Computed values

crystal	system	functional	remark	result
bare, unpassivated (001) surface of the monoclinic polymorph of HfO<sub>2</sub>	O atom (in HO2; bonded to O, and to Hf of the surface) of reacted H2O2 (split into HO2 (on Hf) and H (on O)), coverage 0.95 per nm²	HSE06 ΔSCF on r2SCAN+rVV10 geometries	its lab check passed, but had no case like this; the surface is metastable, as it has a lower form; other products may be lower; less sure, as electrons probably drifted into a level that the hole pulls down	E<sub>B</sub>(O 1s) (adsorbate-free surface E<sub>vac</sub> = 0, calibrated to one experimental line) 538.09 eV; E<sub>B</sub>(O 1s) − E<sub>B</sub>(substrate O 1s) 2.05 eV
α-cristobalite SiO<sub>2</sub>(101) slab with single (Q3) silanols at a coverage of 4.9 nm⁻²	surface O atom (bonded to H and Si, and to Ga of the adsorbate; donating an H bond to O; level with the adsorbate-free surface's top heavy atom) beside intact adsorbed Ga(iPr)3, coverage 0.61 per nm²	PBEsol ΔSCF on r2SCAN+rVV10 geometries	its lab check passed, but had no case like this	E<sub>B</sub>(O 1s) (adsorbate-free surface E<sub>vac</sub> = 0, calibrated to one experimental line) 538.60 eV; E<sub>B</sub>(O 1s) − E<sub>B</sub>(substrate O 1s) 0.66 eV
hydroxyl-covered monoclinic ZrO<sub>2</sub>(-111) with a bridging OH density of 4.5 × 10¹⁴ cm⁻²	surface O atom (bonded to H and Zr, and to C of the adsorbate; 0.8 Å above the adsorbate-free surface's top heavy atom) beside intact adsorbed MeCHO, coverage 0.75 per nm²	r2SCAN ΔSCF on r2SCAN+rVV10 geometries	its lab check passed, but had no case like this; a bond of the surface opens	E<sub>B</sub>(O 1s) (adsorbate-free surface E<sub>vac</sub> = 0, calibrated to one experimental line) 537.77 eV; E<sub>B</sub>(O 1s) − E<sub>B</sub>(substrate O 1s) 3.11 eV; initial-state part of BE(O 1s) − BE(substrate O 1s) 1.76 eV; final-state (screening) contribution to the O 1s binding energy shift from the substrate line 1.35 eV
hydroxylated hexagonal La2O3(0001), with 10.0 OH per nm²	surface O atom (bonded to 2 H and 2 La; donating an H bond to Cl, donating an H bond to O; 0.2 Å above the adsorbate-free surface's top heavy atom) beside intact adsorbed HfCl4, coverage 0.83 per nm²	r2SCAN ΔSCF on r2SCAN+rVV10 geometries	its lab check passed, but had no case like this; one of several forms of this termination; the surface is metastable, as it has a lower form; a bond of the surface opens; a little less sure, as it converged slowly	E<sub>B</sub>(O 1s) (adsorbate-free surface E<sub>vac</sub> = 0, calibrated to one experimental line) 536.07 eV